{"formula": "polar orthorhombic (Pca21) Hf0.5Zr0.5O2 with Ca on 3.12% of the cation sites and compensating vacancies on 1.56% of the O sites", "case": "one Zr16Hf15CaO63 quasi-random supercell as a single-domain (111) film, equibiaxial strain of -2%, Voigt axes set with 1 on the long axis and 3 on the polarization vector counted from the fluorite structure", "xc": "PBEsol", "remark": "not checked against measurements", "piezoelectric coefficient e33 [C/m2]": -1.76, "piezoelectric coefficient e31 [C/m2]": -0.89, "piezoelectric coefficient e32 [C/m2]": -1.69, "piezoelectric coefficient e15 [C/m2]": -0.10, "piezoelectric coefficient e24 [C/m2]": 0.73}
{"formula": "wurtzite AlN with 12.5% Mg and 12.5% Si on the cation sublattice", "case": "zero stress, one Al36Mg6Si6N48 special quasirandom structure (SQS), single-domain", "xc": "PBEsol", "remark": "not checked against measurements", "piezoelectric coefficient e33 [C/m2]": 1.55, "piezoelectric coefficient e31 [C/m2]": -0.62, "piezoelectric coefficient e15 [C/m2]": -0.35, "clamped-film piezoelectric coefficient e31,f [C/m2]": -1.12}
{"formula": "polar orthorhombic (Pca21) HfO2 with Sc on 6.25% of the cation sites and compensating vacancies on 1.56% of the O sites", "case": "one Hf30Sc2O63 quasi-random supercell as a single-domain (111) film, equibiaxial strain of 0%, Voigt axes set with 1 on the long axis and 3 on the polarization vector counted from the fluorite structure", "xc": "r2SCAN", "remark": "not checked against measurements", "piezoelectric coefficient e33 [C/m2]": -1.07, "piezoelectric coefficient e31 [C/m2]": -1.60, "piezoelectric coefficient e32 [C/m2]": -1.34, "piezoelectric coefficient e15 [C/m2]": -0.25, "piezoelectric coefficient e24 [C/m2]": 0.61}
{"formula": "wurtzite AlN with 16.7% Mg and 8.33% Ta on the cation sublattice", "case": "(0001) film, equibiaxial strain -2%, one SQS realization (Al36Mg8Ta4N48), single polarization domain", "xc": "LDA", "remark": "not checked against measurements", "piezoelectric coefficient e33 [C/m2]": 1.49, "piezoelectric coefficient e31 [C/m2]": -0.73, "piezoelectric coefficient e15 [C/m2]": -0.46, "clamped-film piezoelectric coefficient e31,f [C/m2]": -1.28}
{"formula": "wurtzite AlN with Sr on 12.5% of the cation sites and Zr on 12.5% of the cation sites", "case": "stress-free, one quasi-random Al36Sr6Zr6N48 cell, single domain", "xc": "r2SCAN", "remark": "not checked against measurements", "piezoelectric coefficient e33 [C/m2]": 1.30, "piezoelectric coefficient e31 [C/m2]": -0.58, "piezoelectric coefficient e15 [C/m2]": -0.33, "clamped-film piezoelectric coefficient e31,f [C/m2]": -1.11}